formula; theory; remark; energy of formation from CH4(g) and H2(g) [eV]
CH2C(CH)CH2/Ru(0001) adsorption system; rev-vdW-DF2; this method missed its lab check; 2.91